1. pristine β-Si3N4(10-10), C atom (in a molecule with no bond to the surface; bonded to 3 H and Ga; C-Ga 1.92 Å) of intact adsorbed GaMe3, 0.76 nm⁻² coverage: PBEsol ΔSCF on r²SCAN+rVV10 geometries (remark: its lab check passed, but had no case like this; partly dissociated, with a bond stretched by over 18%; at best metastable, as a reacted form is lower; less sure, as electrons probably drifted into a level that the hole pulls down; a charge-transfer final state, so the main line may lie higher) C 1s core ionization energy (relative to the vacuum level of the surface with no adsorbate, calibrated using one experimental peak) 291.79 eV
2. bare (-111) surface of monoclinic HfO2, C atom (bonded to H, N and 2 C; one of 2 alike) of intact adsorbed SiH3(NiPr2), 0.76 nm⁻² coverage: r²SCAN ΔSCF on r²SCAN+rVV10 geometries (remark: its lab check passed, but had no case like this; at best metastable, as a reacted form is lower) C 1s core ionization energy (relative to the vacuum level of the surface with no adsorbate, calibrated using one experimental peak) 290.62 eV
3. (101) face of alpha-cristobalite SiO2 carrying 4.9 hydroxyls per square nanometre as single silanols, C atom (in C12H14O3Y; bonded to 3 H and C; one of 2 alike) of the adsorbed product of the step O-Y(MeCp)2* + O3 → O-Y(MeCp)(MeCpO3)* (earlier: Y(MeCp)3 binds at O-H and loses MeCp as MeCpH), 0.61 nm⁻² coverage: r²SCAN ΔSCF on r²SCAN+rVV10 geometries (remark: its lab check passed, but had no case like this; the product may have lower forms) C 1s core ionization energy (relative to the vacuum level of the surface with no adsorbate, calibrated using one experimental peak) 290.10 eV